Calculated properties

Calculations on the (010) face of Fe2Cu2Si (Cmcm) with RPBE yield a DFT-RPBE adsorption energy E_ads of H of -0.19 eV, a RPBE Ead(CH3) of 1.13 eV and an E_ads(H) − E_ads(CH3) (RPBE) of -1.32 eV.
Calculations on the (10-10) face of Ti2TaO2N (P-6m2) with r²SCAN yield a surface formation energy of 1.79 J m-2.
Calculations on Cs5Ba4Ta4O16 (Cmmm) with r2SCAN+rVV10 yield a mean atomic volume of 20.9 Å³ per atom.
Calculations on AlB2-type niobium diboride (P6/mmm) with r²SCAN yield a mean atomic volume of 9.2 Å³ per atom.
Calculations on the (2-1-11) face of Ti6O2N (P-31m) with r²SCAN yield a surface formation energy of 1.91 J m-2.
With r²SCAN, we obtain for Mn3ScN4 (Pm-3m) a bulk modulus of 199 GPa.
With r2SCAN+rVV10, we obtain for Ti2MoTe2S4 (R-3m) a modulus of elasticity in shear of 29 GPa and a tensile modulus of 70 GPa.
With r²SCAN, we obtain for the (001) surface of Ba4ThHf3O12 (P4/mnc) a surface formation energy of 1.03 J m-2.